First-principles data

1. SrRuIrGe2 (I-4m2): DFT-r2SCAN reflectance at a wavelength of 450 nm 40 %, reflectance at a wavelength of 550 nm 41 %, reflectance at a wavelength of 633 nm 45 %, reflectance at a wavelength of 650 nm 45 %
2. Mg2(Se2O5)(SeO3) (P-1): DFT-r2SCAN mean atoms-in-molecules (AIM) charge on Mg 1.78 e, mean atoms-in-molecules (AIM) charge on Se 2.07 e, mean atoms-in-molecules (AIM) charge on O -1.22 e